First-principles data

transition-state theory on ωB97M-V//r²SCAN+rVV10 predicts that the reaction O-[C3H9Si]* + AlMe3 → O-AlMe2* + [C3H9Si]Me (AlMe3 = trimethylaluminium) at a full inhibitor layer of (dimethylamino)trimethylsilane (bound by SiMe3(NMe2) + H* → SiC3H9* + C2H7N; 2.8 per nm²) on amorphous SiO2 with 4.1 OH per nm² (1.45 nm² cell, gas at 10 Pa) (remark: not checked against measurements; one patch of a glass that a learned potential made; the slab has a lower form; with estimated vibrations) has a log10 of the first-order rate constant for reaction of the adsorbed species, in s⁻¹, at 250 °C of -8.0.
transition-state theory on optB88-vdW//r²SCAN+rVV10 gives the reaction Mo(CO)6 → Mo(CO)5* + CO at a full inhibitor layer of butanoic acid (bound by nPrCOOH + NH2* → C4H7O2* + NH3; 4.3 per nm²), less one molecule per cell, on amorphous Si3N4 with 4.3 NH2 and 4.3 NH per nm² (1.16 nm² cell, gas at 10 Pa) (remark: not checked against measurements; an unconfirmed saddle; its edge-sharing tetrahedra may be unusually reactive; one patch of a glass that a learned potential made; the slab has a lower form; with estimated vibrations) a log10 of the first-order rate constant for reaction of the adsorbed species, in s⁻¹, at 250 °C of -4.2.
transition-state theory on optB88-vdW//r²SCAN+rVV10 gives the reaction HfCp2Cl2 → Hf(C5H5)2Cl* + Cl* (HfCp2Cl2 = dichlorobis(cyclopentadienyl)hafnium) at a full inhibitor layer of bis(dimethylamino)dimethylsilane (bound by SiMe2(NMe2)2 → SiC6H17N2* + ½ H2; 1.9 per nm²) on Ru(0001) (clean surface) (1.57 nm² slab cell, gas phase at 10 Pa) (remark: not checked against measurements; an unconfirmed saddle; its electronic state is in doubt; the inhibitors move aside, over an unknown barrier; with estimated vibrations) a log10 of the first-order rate constant for reaction of the adsorbed species, in s⁻¹, at 250 °C of -0.6.
transition-state theory on optB88-vdW//r²SCAN+rVV10 gives the reaction [CHO2]* + HfCp(NMe2)3 → NMe2* + [CHO2]Hf(C5H5)(NMe2)2* (HfCp(NMe2)3 = (cyclopentadienyl)tris(dimethylamido)hafnium) at a full inhibitor layer of HCOOH (bound by HCOOH → CHO2* + ½ H2; 7.4 per nm²), less one molecule per cell, on W(110) (clean surface) (1.48 nm² slab cell, gas phase at 10 Pa) (remark: not checked against measurements; an unconfirmed saddle; with estimated vibrations) a log10 of the first-order rate constant for reaction of the adsorbed species, in s⁻¹, at 250 °C of -17.6.